TaPd$_{2}$ in contact with β-Ga$_{2}$O$_{3}$(010) / DFT-r2SCAN / interface energy 1.07 J/m²
V$_{2}$C in contact with F-terminated diamond(110) / DFT-r2SCAN / interface energy -3.28 J/m²
β-Ga$_{2}$O$_{3}$/β-(Al$_{x}$Ga$_{1-x}$)$_{2}$O$_{3}$ (x = 0.75) interface on a (010) β-AlGaO$_{3}$ substrate / a dielectric-dependent hybrid+SOC (remark: this method failed a lab check: barrier for holes) / hole barrier from β-Ga$_{2}$O$_{3}$ into β-Al$_{1.5}$Ga$_{0.5}$O$_{3}$ 0.145 eV
C in place of Si at the interface of CoSi2(001) on Si(001), with half a plane of Co, 1.69×10¹⁴ per cm² / DFT-r2SCAN (remark: another sort of site lies lower; a lone dopant may differ; an idealized interface; this method failed its lab check) / electron SBH 0.59 eV / Schottky barrier height for holes 0.19 eV